Simulation summary

amorphous InGaZnO4 with an O vacancy, quenched at a rate of 3 K/ps, S3 (168-atom structural model); HSE06 + transition-state theory with r2SCAN prefactors (remark: a learned potential made the glass; not checked against measurements); lg(D / cm² s⁻¹) at 100 °C, Fermi level at EC, with trapping at charge 0 -18.9; lg(D / cm² s⁻¹) at 200 °C, Fermi level at EC, with trapping at charge 0 -15.1; lg(D / cm² s⁻¹) at 300 °C, Fermi level at EC, with trapping at charge 0 -12.7; lg(D / cm² s⁻¹) at 400 °C, Fermi level at EC, with trapping at charge 0 -11.0
an O vacancy in amorphous Ga-Zn oxide (Ga:Zn = 2:1), mean over samples; DD-PBE0 + transition-state theory with r2SCAN prefactors (remark: a learned potential made the glass; not checked against measurements); lg(D / cm² s⁻¹) at 100 °C for q = +2 -23.6; lg(D / cm² s⁻¹) at 200 °C for q = +2 -18.9; lg(D / cm² s⁻¹) at 300 °C for q = +2 -15.9; lg(D / cm² s⁻¹) at 400 °C for q = +2 -13.8
interstitial hydrogen in amorphous indium zinc oxide (In:Zn = 2:1), S3 (168-atom structural model); DD-PBE0 + transition-state theory with r2SCAN prefactors (remark: a learned potential made the glass; the activation energy is too high, to judge by measurements); lg(D / cm² s⁻¹) at 100 °C for q = +1 -24.0; lg(D / cm² s⁻¹) at 200 °C for q = +1 -19.4; lg(D / cm² s⁻¹) at 300 °C for q = +1 -16.3; lg(D / cm² s⁻¹) at 400 °C for q = +1 -14.2
interstitial hydrogen in amorphous indium gallium oxide (In:Ga = 1:2), S2 (180-atom structural model); r2SCAN + transition-state theory (remark: a learned potential made the glass; the activation energy is too high, to judge by measurements); lg(D / cm² s⁻¹) at 100 °C for q = +1 -18.5; lg(D / cm² s⁻¹) at 200 °C for q = +1 -14.9; lg(D / cm² s⁻¹) at 300 °C for q = +1 -12.6; lg(D / cm² s⁻¹) at 400 °C for q = +1 -10.9
interstitial H in amorphous In-Zn oxide (In:Zn = 1:5), 150-atom sample no. 5; HSE06 (relaxed in HSE06) + transition-state theory with r2SCAN prefactors (remark: a learned potential made the glass; the activation energy is too high, to judge by measurements); lg(D / cm² s⁻¹) at 100 °C for q = +1 -17.1; lg(D / cm² s⁻¹) at 200 °C for q = +1 -13.6; lg(D / cm² s⁻¹) at 300 °C for q = +1 -11.3; lg(D / cm² s⁻¹) at 400 °C for q = +1 -9.7
an O vacancy in amorphous In-Ga-Zn oxide (In:Ga:Zn = 2:3:1), 174-atom sample no. 2; HSE06 + transition-state theory with r2SCAN prefactors (remark: a learned potential made the glass; not checked against measurements; corrected for the glass's own relaxation); lg(D / cm² s⁻¹) at 100 °C for q = +2 -26.6; lg(D / cm² s⁻¹) at 200 °C for q = +2 -21.4; lg(D / cm² s⁻¹) at 300 °C for q = +2 -18.0; lg(D / cm² s⁻¹) at 400 °C for q = +2 -15.6
H interstitial in 1:2:1 (In:Ga:Zn) amorphous In-Ga-Zn oxide, S3 (171-atom structural model); r2SCAN + transition-state theory (remark: a learned potential made the glass; the activation energy is too high, to judge by measurements); lg(D / cm² s⁻¹) at 100 °C for q = +1 -18.2; lg(D / cm² s⁻¹) at 200 °C for q = +1 -14.6; lg(D / cm² s⁻¹) at 300 °C for q = +1 -12.2; lg(D / cm² s⁻¹) at 400 °C for q = +1 -10.5
V_O in amorphous In-Ga-O (In:Ga = 2:1 at. ratio), mean across samples; HSE06 + transition-state theory with r2SCAN prefactors (remark: a learned potential made the glass; not checked against measurements); lg(D / cm² s⁻¹) at 100 °C, Fermi level at EC, with trapping at charge 0 -18.8; lg(D / cm² s⁻¹) at 200 °C, Fermi level at EC, with trapping at charge 0 -15.0; lg(D / cm² s⁻¹) at 300 °C, Fermi level at EC, with trapping at charge 0 -12.6; lg(D / cm² s⁻¹) at 400 °C, Fermi level at EC, with trapping at charge 0 -10.9
interstitial H in amorphous In-Ga-Zn oxide (In:Ga:Zn = 1:1:2), mean over samples; HISS + transition-state theory with r2SCAN prefactors (remark: a learned potential made the glass; the activation energy is too high, to judge by measurements); lg(D / cm² s⁻¹) at 100 °C for q = +1 -18.5; lg(D / cm² s⁻¹) at 200 °C for q = +1 -14.9; lg(D / cm² s⁻¹) at 300 °C for q = +1 -12.6; lg(D / cm² s⁻¹) at 400 °C for q = +1 -11.0
interstitial hydrogen in amorphous indium zinc oxide (In:Zn = 1:3), S6 (153-atom structural model); HISS + transition-state theory with r2SCAN prefactors (remark: a learned potential made the glass; the activation energy is too high, to judge by measurements; the highest saddle's energy is only estimated); lg(D / cm² s⁻¹) at 100 °C for q = +1 -20.1; lg(D / cm² s⁻¹) at 200 °C for q = +1 -16.2; lg(D / cm² s⁻¹) at 300 °C for q = +1 -13.7; lg(D / cm² s⁻¹) at 400 °C for q = +1 -11.9
V_O in a-In-Ga-Zn-O (In:Ga:Zn = 2:1:2), S3 (161-atom structural model); HISS + transition-state theory with r2SCAN prefactors (remark: a learned potential made the glass; not checked against measurements); lg(D / cm² s⁻¹) at 100 °C, Fermi level at EC, with trapping at charge 0 -22.6; lg(D / cm² s⁻¹) at 200 °C, Fermi level at EC, with trapping at charge 0 -18.1; lg(D / cm² s⁻¹) at 300 °C, Fermi level at EC, with trapping at charge 0 -15.1; lg(D / cm² s⁻¹) at 400 °C, Fermi level at EC, with trapping at charge 0 -13.0
an O vacancy in amorphous In-Ga-Zn oxide (In:Ga:Zn = 1:1:4), 156-atom sample no. 6; DD-PBE0 + transition-state theory with r2SCAN prefactors (remark: a learned potential made the glass; not checked against measurements; corrected for the glass's own relaxation); lg(D / cm² s⁻¹) at 100 °C, Fermi level at EC, with trapping at charge 0 -26.2; lg(D / cm² s⁻¹) at 200 °C, Fermi level at EC, with trapping at charge 0 -20.9; lg(D / cm² s⁻¹) at 300 °C, Fermi level at EC, with trapping at charge 0 -17.5; lg(D / cm² s⁻¹) at 400 °C, Fermi level at EC, with trapping at charge 0 -15.1
H interstitial in 4:2:3 (In:Ga:Zn) amorphous In-Ga-Zn oxide, S1 (168-atom structural model); r2SCAN + transition-state theory (remark: a learned potential made the glass; the activation energy is too high, to judge by measurements); lg(D / cm² s⁻¹) at 100 °C for q = +1 -19.8; lg(D / cm² s⁻¹) at 200 °C for q = +1 -15.8; lg(D / cm² s⁻¹) at 300 °C for q = +1 -13.1; lg(D / cm² s⁻¹) at 400 °C for q = +1 -11.3
H interstitial in 2:1:1 (In:Ga:Zn) amorphous In-Ga-Zn oxide, mean across samples; HSE06 (relaxed in HSE06) + transition-state theory with r2SCAN prefactors (remark: a learned potential made the glass; the activation energy is too high, to judge by measurements); lg(D / cm² s⁻¹) at 100 °C for q = +1 -18.7; lg(D / cm² s⁻¹) at 200 °C for q = +1 -15.0; lg(D / cm² s⁻¹) at 300 °C for q = +1 -12.6; lg(D / cm² s⁻¹) at 400 °C for q = +1 -11.0
V_O in a-In-Ga-Zn-O (In:Ga:Zn = 5:1:3), mean across samples; HSE06 (relaxed in HSE06) + transition-state theory with r2SCAN prefactors (remark: a learned potential made the glass; not checked against measurements); lg(D / cm² s⁻¹) at 100 °C, Fermi level at EC, with trapping at charge 0 -20.2; lg(D / cm² s⁻¹) at 200 °C, Fermi level at EC, with trapping at charge 0 -16.2; lg(D / cm² s⁻¹) at 300 °C, Fermi level at EC, with trapping at charge 0 -13.6; lg(D / cm² s⁻¹) at 400 °C, Fermi level at EC, with trapping at charge 0 -11.8
interstitial hydrogen in amorphous indium gallium oxide (In:Ga = 1:5), S4 (180-atom structural model); HSE06 + transition-state theory with r2SCAN prefactors (remark: a learned potential made the glass; the activation energy is too high, to judge by measurements); lg(D / cm² s⁻¹) at 100 °C, Fermi level at EC, with trapping at charge -1 -19.3; lg(D / cm² s⁻¹) at 200 °C, Fermi level at EC, with trapping at charge -1 -15.5; lg(D / cm² s⁻¹) at 300 °C, Fermi level at EC, with trapping at charge -1 -13.0; lg(D / cm² s⁻¹) at 400 °C, Fermi level at EC, with trapping at charge -1 -11.2
V_O in amorphous In-Ga-O (In:Ga = 3:1 at. ratio), S5 (180-atom structural model); DD-PBE0 + transition-state theory with r2SCAN prefactors (remark: a learned potential made the glass; not checked against measurements; corrected for the glass's own relaxation); lg(D / cm² s⁻¹) at 100 °C for q = +2 -22.0; lg(D / cm² s⁻¹) at 200 °C for q = +2 -17.4; lg(D / cm² s⁻¹) at 300 °C for q = +2 -14.5; lg(D / cm² s⁻¹) at 400 °C for q = +2 -12.5
V_O in a-In-Ga-Zn-O (In:Ga:Zn = 1:3:2), S7 (168-atom structural model); DD-PBE0 + transition-state theory with r2SCAN prefactors (remark: a learned potential made the glass; not checked against measurements); lg(D / cm² s⁻¹) at 100 °C, Fermi level at EC, with trapping at charge 0 -45.2; lg(D / cm² s⁻¹) at 200 °C, Fermi level at EC, with trapping at charge 0 -35.7; lg(D / cm² s⁻¹) at 300 °C, Fermi level at EC, with trapping at charge 0 -29.5; lg(D / cm² s⁻¹) at 400 °C, Fermi level at EC, with trapping at charge 0 -25.1
V_O in amorphous In-Zn-O (In:Zn = 5:1 at. ratio), S5 (174-atom structural model); HSE06 + transition-state theory with r2SCAN prefactors (remark: a learned potential made the glass; not checked against measurements; corrected for the glass's own relaxation); lg(D / cm² s⁻¹) at 100 °C for q = +2 -14.8; lg(D / cm² s⁻¹) at 200 °C for q = +2 -12.2; lg(D / cm² s⁻¹) at 300 °C for q = +2 -10.5; lg(D / cm² s⁻¹) at 400 °C for q = +2 -9.4
V_O in amorphous Ga-Zn-O (Ga:Zn = 1:2 at. ratio), S3 (156-atom structural model); DD-PBE0 + transition-state theory with r2SCAN prefactors (remark: a learned potential made the glass; not checked against measurements; corrected for the glass's own relaxation); lg(D / cm² s⁻¹) at 100 °C, Fermi level at EC, with trapping at charge 0 -38.8; lg(D / cm² s⁻¹) at 200 °C, Fermi level at EC, with trapping at charge 0 -30.6; lg(D / cm² s⁻¹) at 300 °C, Fermi level at EC, with trapping at charge 0 -25.3; lg(D / cm² s⁻¹) at 400 °C, Fermi level at EC, with trapping at charge 0 -21.5
H interstitial in 1:4:1 (In:Ga:Zn) amorphous In-Ga-Zn oxide, S4 (174-atom structural model); DD-PBE0 + transition-state theory with r2SCAN prefactors (remark: a learned potential made the glass; the activation energy is too high, to judge by measurements); lg(D / cm² s⁻¹) at 100 °C for q = +1 -23.1; lg(D / cm² s⁻¹) at 200 °C for q = +1 -18.6; lg(D / cm² s⁻¹) at 300 °C for q = +1 -15.7; lg(D / cm² s⁻¹) at 400 °C for q = +1 -13.6
interstitial hydrogen in amorphous indium zinc oxide (In:Zn = 1:2), S5 (156-atom structural model); HSE06 + transition-state theory with r2SCAN prefactors (remark: a learned potential made the glass; the activation energy is too high, to judge by measurements); lg(D / cm² s⁻¹) at 100 °C for q = +1 -18.3; lg(D / cm² s⁻¹) at 200 °C for q = +1 -14.5; lg(D / cm² s⁻¹) at 300 °C for q = +1 -12.1; lg(D / cm² s⁻¹) at 400 °C for q = +1 -10.4
missing oxygen atom in the amorphous In2O3 network, S7 (180-atom structural model); DD-PBE0 + transition-state theory with r2SCAN prefactors (remark: a learned potential made the glass; not checked against measurements; corrected for the glass's own relaxation); lg(D / cm² s⁻¹) at 100 °C for q = +2 -22.1; lg(D / cm² s⁻¹) at 200 °C for q = +2 -17.4; lg(D / cm² s⁻¹) at 300 °C for q = +2 -14.3; lg(D / cm² s⁻¹) at 400 °C for q = +2 -12.1
missing oxygen atom in the amorphous Ga2O3 network, S8 (180-atom structural model); HSE06 (relaxed in HSE06) + transition-state theory with r2SCAN prefactors (remark: a learned potential made the glass; not checked against measurements); lg(D / cm² s⁻¹) at 100 °C for q = +2 -20.0; lg(D / cm² s⁻¹) at 200 °C for q = +2 -16.2; lg(D / cm² s⁻¹) at 300 °C for q = +2 -13.8; lg(D / cm² s⁻¹) at 400 °C for q = +2 -12.1
V_O in amorphous In-Zn-O (In:Zn = 1:1 at. ratio), mean across samples; HISS + transition-state theory with r2SCAN prefactors (remark: a learned potential made the glass; not checked against measurements); lg(D / cm² s⁻¹) at 100 °C for q = +2 -20.3; lg(D / cm² s⁻¹) at 200 °C for q = +2 -16.3; lg(D / cm² s⁻¹) at 300 °C for q = +2 -13.8; lg(D / cm² s⁻¹) at 400 °C for q = +2 -12.1
V_O in a-In-Ga-Zn-O (In:Ga:Zn = 2:1:3), S5 (162-atom structural model); r2SCAN + transition-state theory (remark: a learned potential made the glass; not checked against measurements); lg(D / cm² s⁻¹) at 100 °C for q = +2 -21.0; lg(D / cm² s⁻¹) at 200 °C for q = +2 -16.9; lg(D / cm² s⁻¹) at 300 °C for q = +2 -14.2; lg(D / cm² s⁻¹) at 400 °C for q = +2 -12.4
interstitial H in amorphous In-Ga-Zn oxide (In:Ga:Zn = 4:1:1), 174-atom sample no. 7; HSE06 (relaxed in HSE06) + transition-state theory with r2SCAN prefactors (remark: a learned potential made the glass; the activation energy is too high, to judge by measurements; corrected for the glass's own relaxation); lg(D / cm² s⁻¹) at 100 °C for q = +1 -15.6; lg(D / cm² s⁻¹) at 200 °C for q = +1 -12.6; lg(D / cm² s⁻¹) at 300 °C for q = +1 -10.6; lg(D / cm² s⁻¹) at 400 °C for q = +1 -9.2
V_O in a-In-Ga-Zn-O (In:Ga:Zn = 10:1:1), S7 (177-atom structural model); r2SCAN + transition-state theory (remark: a learned potential made the glass; not checked against measurements; the highest saddle's energy is only estimated; corrected for the glass's own relaxation); lg(D / cm² s⁻¹) at 100 °C for q = +2 -17.8; lg(D / cm² s⁻¹) at 200 °C for q = +2 -14.5; lg(D / cm² s⁻¹) at 300 °C for q = +2 -12.4; lg(D / cm² s⁻¹) at 400 °C for q = +2 -10.9
V_O in a-In-Ga-Zn-O (In:Ga:Zn = 3:1:1), S6 (168-atom structural model); HISS + transition-state theory with r2SCAN prefactors (remark: a learned potential made the glass; not checked against measurements); lg(D / cm² s⁻¹) at 300 °C, Fermi level at EC, with trapping at charge 0 -17.0; lg(D / cm² s⁻¹) at 400 °C, Fermi level at EC, with trapping at charge 0 -14.5
V_O in a-In-Ga-Zn-O (In:Ga:Zn = 3:1:2), S4 (168-atom structural model); r2SCAN + transition-state theory (remark: a learned potential made the glass; not checked against measurements; corrected for the glass's own relaxation); lg(D / cm² s⁻¹) at 100 °C for q = +2 -21.3; lg(D / cm² s⁻¹) at 200 °C for q = +2 -16.8; lg(D / cm² s⁻¹) at 300 °C for q = +2 -13.9; lg(D / cm² s⁻¹) at 400 °C for q = +2 -11.9
an O vacancy in amorphous Ga-Zn oxide (Ga:Zn = 1:5), mean over samples; HSE06 + transition-state theory with r2SCAN prefactors (remark: a learned potential made the glass; not checked against measurements); lg(D / cm² s⁻¹) at 100 °C, Fermi level at EC, with trapping at charge 0 -24.3; lg(D / cm² s⁻¹) at 200 °C, Fermi level at EC, with trapping at charge 0 -19.4; lg(D / cm² s⁻¹) at 300 °C, Fermi level at EC, with trapping at charge 0 -16.2; lg(D / cm² s⁻¹) at 400 °C, Fermi level at EC, with trapping at charge 0 -14.0